DFT-r2SCAN run on La2IrAg [P21/m] finished: interband ε2 at 0.5 eV = 78, interband ε2 at 0.75 eV = 38, interband ε2 at 1 eV = 21, interband ε2 at 1.25 eV = 16, interband ε2 at 1.5 eV = 15, interband ε2 at 2 eV = 17
DFT-r2SCAN run on LaRhAuSi2 [I-4m2] finished: interband ε2 at 0.5 eV = 56, interband ε2 at 0.75 eV = 48, interband ε2 at 1 eV = 26, interband ε2 at 1.25 eV = 17, interband ε2 at 1.5 eV = 14, interband ε2 at 2 eV = 12
DFT-r2SCAN run on intermetallic La₂PdGa₁₂ [P4/nbm] finished: interband ε2 at 3 eV = 23, interband ε2 at 5 eV = 6.4
DFT-r2SCAN run on Rb₂GdIrO₆ (rubidium gadolinium iridium oxide) [Fm3̄m] finished: interband ε2 at 0.5 eV = 1.5, interband ε2 at 0.75 eV = 19, interband ε2 at 1 eV = 4.3, interband ε2 at 1.25 eV = 1.1, interband ε2 at 1.5 eV = 1.3, interband ε2 at 2 eV = 10
r²SCAN+rVV10 run on La₄Sb₂AsSe [P2/m] finished: interband ε2 at 0.5 eV = 1.2, interband ε2 at 0.75 eV = 0.46, interband ε2 at 1 eV = 0.45, interband ε2 at 1.25 eV = 1.8, interband ε2 at 1.5 eV = 4.6, interband ε2 at 2 eV = 7.7
DFT-r2SCAN run on Fe3Pt [Fm-3m] finished: interband ε2 at 3 eV = 11, interband ε2 at 5 eV = 5.9
DFT-r2SCAN run on MnCoRhGe (manganese cobalt rhodium germanide) [F4̄3m] finished: interband ε2 at 0.5 eV = 22, interband ε2 at 0.75 eV = 6.4, interband ε2 at 1 eV = 5.4, interband ε2 at 1.25 eV = 8.0, interband ε2 at 1.5 eV = 11, interband ε2 at 2 eV = 13
DFT-r2SCAN run on Hf3N [R-3c] finished: interband ε2 at 0.5 eV = 23, interband ε2 at 0.75 eV = 25, interband ε2 at 1 eV = 23, interband ε2 at 1.25 eV = 23, interband ε2 at 1.5 eV = 25, interband ε2 at 2 eV = 18
DFT-r2SCAN run on intermetallic Ni₄AuZn₃ [Pmma] finished: interband ε2 at 3 eV = 10, interband ε2 at 5 eV = 6.2
DFT-r2SCAN run on intermetallic BaMgIrZn₂ [P4/mmm] finished: interband ε2 at 3 eV = 8.7, interband ε2 at 5 eV = 6.1
DFT-r2SCAN run on Ir₃Ga₂B (iridium gallium boride) [Pmm2] finished: interband ε2 at 3 eV = 12, interband ε2 at 5 eV = 9.4
DFT-r2SCAN run on Pd₈BAs₂ [C2/m] finished: interband ε2 at 3 eV = 13, interband ε2 at 5 eV = 7.4
DFT-r2SCAN run on intermetallic Ba₃AgGa₄ [Pmmn] finished: interband ε2 at 0.5 eV = 20, interband ε2 at 0.75 eV = 22, interband ε2 at 1 eV = 31, interband ε2 at 1.25 eV = 24, interband ε2 at 1.5 eV = 23, interband ε2 at 2 eV = 17
DFT-r2SCAN run on intermetallic CaRh₂Ga₃ [P6/mmm] finished: interband ε2 at 3 eV = 8.2, interband ε2 at 5 eV = 6.1
DFT-r2SCAN run on YRuGa4 [Pmma] finished: interband ε2 at 0.5 eV = 22, interband ε2 at 0.75 eV = 19, interband ε2 at 1 eV = 23, interband ε2 at 1.25 eV = 25, interband ε2 at 1.5 eV = 28, interband ε2 at 2 eV = 21
DFT-r2SCAN run on intermetallic Mg₅Ir₂ [P6₃/mmc] finished: interband ε2 at 3 eV = 12, interband ε2 at 5 eV = 4.6
DFT-r2SCAN run on intermetallic HfRuAl [P6̄2m] finished: interband ε2 at 3 eV = 18, interband ε2 at 5 eV = 12
DFT-r2SCAN run on intermetallic ScRuCuZn [Pmmm] finished: interband ε2 at 3 eV = 18, interband ε2 at 5 eV = 8.1
DFT-r2SCAN run on intermetallic Ni₄AgZn₅ [P4/mmm] finished: interband ε2 at 0.5 eV = 41, interband ε2 at 0.75 eV = 25, interband ε2 at 1 eV = 21, interband ε2 at 1.25 eV = 19, interband ε2 at 1.5 eV = 18, interband ε2 at 2 eV = 11
DFT-r2SCAN run on intermetallic ZnIn₂Ga₆ [P2/m] finished: interband ε2 at 0.5 eV = 205, interband ε2 at 0.75 eV = 120, interband ε2 at 1 eV = 74, interband ε2 at 1.25 eV = 55, interband ε2 at 1.5 eV = 45, interband ε2 at 2 eV = 26
DFT-r2SCAN run on intermetallic SrMg₂In₂ [P4/nmm] finished: interband ε2 at 3 eV = 13, interband ε2 at 5 eV = 2.8
DFT-r2SCAN run on BaAg2In [P63/mmc] finished: interband ε2 at 3 eV = 4.8, interband ε2 at 5 eV = 4.7
DFT-r2SCAN run on intermetallic ScTi₅Fe₆ [Immm] finished: interband ε2 at 0.5 eV = 7.3, interband ε2 at 0.75 eV = 3.2, interband ε2 at 1 eV = 12, interband ε2 at 1.25 eV = 21, interband ε2 at 1.5 eV = 23, interband ε2 at 2 eV = 37
DFT-r2SCAN run on BaRh₂Ge₂ (barium rhodium germanide) [I4/mmm] finished: interband ε2 at 3 eV = 13, interband ε2 at 5 eV = 5.9